DFT results

bixbyite In2O3, substitutional Te impurity at the O site (Te_{O}), charge +1, spin 1/2, about C1 symmetry, nucleus: In with 6 O at 2.12 to 2.25 Å, 4.24 Å from the atom with the most spin by HSE06 hybrid DFT (remark: this charge is never the stable one; the isotropic part lacks core polarization) => A_iso(¹¹⁵In) 85.3 MHz, anisotropic ¹¹⁵In hyperfine interaction constant b (A∥ = a + 2b) 6.04 MHz